Computed values

r2SCAN+rVV10 gives In_Al at the 180° (10-10) domain wall in wurtzite AlN (inversion domain boundary of zigzag IDB* type, charge state 0, wall area per defect 185 Å²) a smallest In bond length, most stable domain-wall configuration of 2.09 Å, a Bader charge of In at its most stable site at the domain wall of 1.56 e, a shortest In bond length in the preferred domain of 2.09 Å and a Q$_B$(In), lower-energy domain of 1.56 e.